First-principles data

A hydrogen interstitial next to a silicon vacancy defect in alpha-quartz SiO2 (space group #154) (charge +1, spin 1, about C1 symmetry, nucleus: Si with 4 O at 1.58 to 1.69 Å, 3.9 Å from the atom with the most spin) was studied in PBEsol on HSE06 geometries, where its net spin on the atom (in its Voronoi cell) equals 0.001 electrons.